DFT results

r2SCAN+rVV10 gives Tb7MnI12 (space group R-3) (at 300 K) a frequency below which heat is carried in 100 nm grains (50%) of 23 cm-1 and a frequency below which heat is carried in 100 nm grains (90%) of 85 cm-1.

r2SCAN+rVV10 predicts that Ba3CaS4 (space group Cmmm) (at 300 K) has a frequency below which heat is carried in 100 nm grains (50%) of 55 cm-1 and a frequency below which heat is carried in 100 nm grains (90%) of 112 cm-1.

r²SCAN predicts that InNbTeO5(TeO3) (space group Pca21) (at 600 K) has a frequency below which heat is carried in 100 nm grains (50%) of 70 cm-1 and a frequency below which heat is carried in 100 nm grains (90%) of 549 cm-1.

r2SCAN+U gives NiSi(BO3)2 (space group R-3) (at 300 K) a frequency below which heat is carried in 100 nm grains (50%) of 161 cm-1 and a frequency below which heat is carried in 100 nm grains (90%) of 385 cm-1.

r2SCAN+rVV10 predicts that AgIn4AlTe8 (space group P-42m) (at 600 K) has a frequency below which heat is carried in 100 nm grains (50%) of 28 cm-1 and a frequency below which heat is carried in 100 nm grains (90%) of 56 cm-1.

r²SCAN gives Sr3Ga3SbSi2O14 (space group P321) (at 300 K) a frequency below which heat is carried in 100 nm grains (50%) of 68 cm-1 and a frequency below which heat is carried in 100 nm grains (90%) of 271 cm-1.

r2SCAN+rVV10 gives TiP2Se6 (space group R3) (at 300 K) a frequency below which heat is carried in 100 nm grains (50%) of 43 cm-1 and a frequency below which heat is carried in 100 nm grains (90%) of 111 cm-1.

r²SCAN gives half-Heusler NbIrSn (at 300 K) a frequency below which heat is carried in 100 nm grains (50%) of 91 cm-1 and a frequency below which heat is carried in 100 nm grains (90%) of 186 cm-1.

r2SCAN+rVV10 gives demicheleite-(I) (bismuth sulfide iodide) (at 600 K) a frequency below which heat is carried in 100 nm grains (50%) of 35 cm-1 and a frequency below which heat is carried in 100 nm grains (90%) of 102 cm-1.

r²SCAN gives Ba2CaCuGa2F14 (space group C2/c) (at 300 K) a frequency below which heat is carried in 100 nm grains (50%) of 44 cm-1 and a frequency below which heat is carried in 100 nm grains (90%) of 199 cm-1.

r2SCAN+rVV10 gives Rb2CeSc2S6 (space group C2/m) (at 600 K) a frequency below which heat is carried in 100 nm grains (50%) of 54 cm-1 and a frequency below which heat is carried in 100 nm grains (90%) of 184 cm-1.

r²SCAN gives BaMg2Al2N4 (space group Cm) (at 600 K) a frequency below which heat is carried in 100 nm grains (50%) of 165 cm-1 and a frequency below which heat is carried in 100 nm grains (90%) of 401 cm-1.

r²SCAN gives Yb2Ru2O7 (space group Fd-3m) (at 300 K) a frequency below which heat is carried in 100 nm grains (50%) of 60 cm-1 and a frequency below which heat is carried in 100 nm grains (90%) of 267 cm-1.

r²SCAN predicts that Mg2NF (space group I41/amd) (at 600 K) has a frequency below which heat is carried in 100 nm grains (50%) of 157 cm-1 and a frequency below which heat is carried in 100 nm grains (90%) of 407 cm-1.

r²SCAN predicts that KCu2VS4 (space group Ama2) (at 300 K) has a frequency below which heat is carried in 100 nm grains (50%) of 42 cm-1 and a frequency below which heat is carried in 100 nm grains (90%) of 143 cm-1.

r2SCAN+rVV10 predicts that ZrSiTe4 (space group Cmc21) (at 600 K) has a frequency below which heat is carried in 100 nm grains (50%) of 44 cm-1 and a frequency below which heat is carried in 100 nm grains (90%) of 89 cm-1.

r2SCAN+rVV10 gives CaIn2As2 (space group R-3m) (at 300 K) a frequency below which heat is carried in 100 nm grains (50%) of 57 cm-1 and a frequency below which heat is carried in 100 nm grains (90%) of 157 cm-1.

r2SCAN+U gives CuFeAlO4 (space group P4122) (at 300 K) a frequency below which heat is carried in 100 nm grains (50%) of 73 cm-1 and a frequency below which heat is carried in 100 nm grains (90%) of 259 cm-1.

r²SCAN gives Pr3Si2O8Cl (space group C2/c) (at 300 K) a frequency below which heat is carried in 100 nm grains (50%) of 67 cm-1 and a frequency below which heat is carried in 100 nm grains (90%) of 405 cm-1.

r²SCAN predicts that Zn2TaN3 (space group Cmc21) (at 300 K) has a frequency below which heat is carried in 100 nm grains (50%) of 85 cm-1 and a frequency below which heat is carried in 100 nm grains (90%) of 171 cm-1.

r2SCAN+rVV10 gives Rb6AlSb3 (space group P21/m) (at 300 K) a frequency below which heat is carried in 100 nm grains (50%) of 25 cm-1 and a frequency below which heat is carried in 100 nm grains (90%) of 81 cm-1.

r²SCAN predicts that GdRuO4 (space group C2/c) (at 600 K) has a frequency below which heat is carried in 100 nm grains (50%) of 79 cm-1 and a frequency below which heat is carried in 100 nm grains (90%) of 456 cm-1.

r²SCAN gives BaCuP2O7 (space group P-1) (at 300 K) a frequency below which heat is carried in 100 nm grains (50%) of 63 cm-1 and a frequency below which heat is carried in 100 nm grains (90%) of 284 cm-1.

r²SCAN predicts that Gd5Y3O12 (space group I212121) (at 300 K) has a frequency below which heat is carried in 100 nm grains (50%) of 67 cm-1 and a frequency below which heat is carried in 100 nm grains (90%) of 130 cm-1.

r2SCAN+rVV10 gives TlHoSe2 (space group R-3m) (at 600 K) a frequency below which heat is carried in 100 nm grains (50%) of 51 cm-1 and a frequency below which heat is carried in 100 nm grains (90%) of 146 cm-1.

r2SCAN+rVV10 gives SrCa4Se5 (space group C2/m) (at 300 K) a frequency below which heat is carried in 100 nm grains (50%) of 87 cm-1 and a frequency below which heat is carried in 100 nm grains (90%) of 138 cm-1.

r²SCAN gives Ca3Si2P4 (space group P21/c) (at 300 K) a frequency below which heat is carried in 100 nm grains (50%) of 85 cm-1 and a frequency below which heat is carried in 100 nm grains (90%) of 174 cm-1.

r2SCAN+U predicts that Ba4Mn3ScO12 (space group R-3m) (at 600 K) has a frequency below which heat is carried in 100 nm grains (50%) of 62 cm-1 and a frequency below which heat is carried in 100 nm grains (90%) of 243 cm-1.

r2SCAN+U predicts that tetragonal PbVO3 (at 600 K) has a frequency below which heat is carried in 100 nm grains (50%) of 60 cm-1 and a frequency below which heat is carried in 100 nm grains (90%) of 354 cm-1.

r²SCAN predicts that Gd3BiO7 (space group P-1) (at 600 K) has a frequency below which heat is carried in 100 nm grains (50%) of 52 cm-1 and a frequency below which heat is carried in 100 nm grains (90%) of 312 cm-1.

r²SCAN predicts that Al5C3N (space group P63/mmc) (at 300 K) has a frequency below which heat is carried in 100 nm grains (50%) of 211 cm-1 and a frequency below which heat is carried in 100 nm grains (90%) of 421 cm-1.

r²SCAN gives La2MnZrS6 (space group P21/c) (at 300 K) a frequency below which heat is carried in 100 nm grains (50%) of 49 cm-1 and a frequency below which heat is carried in 100 nm grains (90%) of 150 cm-1.